(120)-oriented wurtzstannite Cu2CdGeS4 surface, Ge termination above CuS, from the bulk band edges by HSE06 hybrid DFT => ionization potential 5.84 eV
(102)-oriented SrZnSbF surface (space group P4/nmm, no. 129), ZnF termination above Sb, from the bulk band edges by r2SCAN meta-GGA => ionization potential 3.59 eV
(110)-oriented MgGa2GeN4 surface (space group I-42m, no. 121), MgGeN2 termination above N, from the bulk band edges by r2SCAN meta-GGA => ionization potential 5.55 eV
(001)-oriented K3NdV2O8 surface (space group P21/m, no. 11), O (out of KVO2) termination above KVO (out of KVO2) and 2 O, from the bulk band edges by HSE06 hybrid DFT (remark: 4f levels left out) => ionization potential 8.01 eV
half-Heusler YPdSb (space group F-43m), (111) surface, ending in Y over Pd, from the bulk band edges by HSE06 hybrid DFT => ionization potential 3.20 eV
BaSr2TiO5 (space group Immm), (012) surface, ending in Sr over BaTiO5, from the bulk band edges by r2SCAN meta-GGA => ionization potential 4.44 eV
(11-20)-oriented CdGaAsS surface (space group R3m, no. 160), CdGaAsS termination above CdGaAsS, from the bulk band edges by HSE06 hybrid DFT => ionization potential 5.67 eV
(11-22)-oriented BaInGaF6 surface (space group P3m1, no. 156), F termination above half a plane of F and GaF, from the bulk band edges by r2SCAN meta-GGA => ionization potential 5.42 eV
(10-12)-oriented BiHfSbO6 surface (space group P-31c, no. 163), 2 O termination above O, from the bulk band edges by HSE06 hybrid DFT => ionization potential 7.11 eV
(11-1)-oriented Na2CaP2S6·8H2O surface (space group C2/c, no. 15), S termination above NaPS, from the bulk band edges by HSE06 hybrid DFT => ionization potential 6.56 eV
BaCuF4 (space group Cmc21), (110) surface, ending in F over Ba, from the bulk band edges by r2SCAN meta-GGA => ionization potential 4.80 eV
(101)-oriented Sr2MgRhO6 surface (space group I4/m, no. 87), half a plane of Mg termination above O, from the bulk band edges by r2SCAN meta-GGA => ionization potential 4.49 eV
αII-VO(PO4), (001)-oriented surface, O termination above V, from the bulk band edges by r²SCAN+rVV10 => ionization potential 8.90 eV
(001)-oriented AuIn5Te8 surface (space group C2, no. 5), Te termination above AuIn, from the bulk band edges by r²SCAN+rVV10 => ionization potential 5.32 eV
(01-1)-oriented In4Sn3O12 surface (space group P1, no. 1), O termination above O, 2 O and O, from the bulk band edges by r2SCAN meta-GGA => ionization potential 7.20 eV
(11-20)-oriented Cu3VTe3Se surface (space group R3m, no. 160), half a plane of Cu2Te2 termination above CuVTeSe, from the bulk band edges by r2SCAN meta-GGA => ionization potential 4.41 eV
GeV2O4F2 (space group Pnma), (110) surface, ending in O over V, from the bulk band edges by r²SCAN+U => ionization potential 5.49 eV
MnCrSnO6 (space group P42nm), (100) surface, ending in 2 O over O, from the bulk band edges by r²SCAN+U => ionization potential 7.79 eV
(010)-oriented Cd3(BO3)2 surface (space group Pnnm, no. 58), O termination above B, 2 O and 3 Cd, from the bulk band edges by HSE06 hybrid DFT => ionization potential 8.79 eV
(001)-oriented BaY2PtO5 surface (space group P4/mbm, no. 127), half a plane of O termination above Y2O, from the bulk band edges by HSE06 hybrid DFT => ionization potential 6.61 eV
(11-20)-oriented 6H-SiC surface (space group P63mc, no. 186), SiC termination above SiC, from the bulk band edges by HSE06 hybrid DFT => ionization potential 6.49 eV; vs experiment: SiC (phase not stated): ionisation energy 6.46 eV (p-type; sum of electron affinity and band gap)
(112)-oriented BaPdF4 surface (space group I4/mcm, no. 140), F termination above 2 F, from the bulk band edges by r2SCAN meta-GGA => ionization potential 6.04 eV
BaTi2O5 (space group Pnma), (010) surface, ending in BaTi2O5 over BaTi2O5, from the bulk band edges by r2SCAN meta-GGA => ionization potential 5.87 eV
(001)-oriented MnGa2Se4 surface (space group P-42m, no. 111), half a plane of Mn termination above 2 Se, from the bulk band edges by r²SCAN+rVV10 => ionization potential 6.12 eV
(110)-oriented double perovskite Ba2MnMoO6 surface, 2 O termination above Ba2MnMoO2, from the bulk band edges by HSE06 hybrid DFT => ionization potential 5.66 eV
cinnabar (HgS) (space group P3221, no. 154), (10-12)-oriented surface, S termination above Hg, from the bulk band edges by r²SCAN+rVV10 => ionization potential 6.11 eV; vs experiment: HgS (phase not stated): ionisation energy 5.9 eV (photoelectric threshold)
(110)-oriented PdF2 surface (space group Pa-3, no. 205), half a plane of Pd2F2 termination above F, from the bulk band edges by r2SCAN meta-GGA => ionization potential 7.22 eV
sorensenite (Na4Be2SnSi6O18·2H2O), (100)-oriented surface, half a plane of Be termination above 2 O, from the bulk band edges by r2SCAN meta-GGA => ionization potential 7.21 eV
(100)-oriented TlAgS surface (space group Pnma, no. 62), half a plane of Tl termination above S, from the bulk band edges by r2SCAN meta-GGA => ionization potential 3.88 eV
(001)-oriented PrAl3(BO3)4 surface (space group C2/c, no. 15), O termination above O and B, from the bulk band edges by HSE06 hybrid DFT (remark: 4f levels left out) => ionization potential 8.24 eV
(110)-oriented AgAl(SO4)2 surface (space group C2/m, no. 12), half a plane of O termination above S, half a plane of O and 2 O, from the bulk band edges by r2SCAN meta-GGA => ionization potential 9.11 eV
(001)-oriented ordered ZnSe0.5S0.5 surface (space group P-4m2, no. 115), half a plane of Zn termination above S, from the bulk band edges by HSE06 hybrid DFT => ionization potential 6.07 eV